Formula, Symmetry, System, Theory, Result
I-WCu2S4, -, -, HSE06+D3, net spin moment 0.00 μB per atom
SnTiF6, P-1, -, HSE06, calculated direct band gap 3.85 eV
GaP with 1×10¹⁵ cm⁻³ Cd at +0.5% strain, -, -, VASP (r²SCAN), impurity binding energy 66.1 meV; rms radial extent 1.82 nm; freeze-out temperature 110 K
SnTiY2O7, Imma, -, an optimally tuned hybrid with spin-orbit coupling, calculated bandgap energy 5.08 eV
Ir2KP2, I4/mmm, "(001) slab, another termination", r²SCAN+rVV10, surface energy 0.71 J m-2
Ni2Th3B2C3, I4/mmm, -, r2SCAN, enthalpy of formation -0.54 eV/atom
Ba2Be3B2O8, R32, -, r2SCAN, stabilisation energy of the self-trapped hole relative to the delocalised hole 0.61 eV; hole polaron level above the VBM 1.76 eV
CaAcAgSi2, Cmcm, -, r2SCAN, net spin moment 0.00 μB per atom